trigonal Rb₂Au₁₂Sn₇ (space group P3̄, #147) by DFT-r2SCAN → r2SCAN adsorption energy difference (COOH minus HCOO) 0.809 eV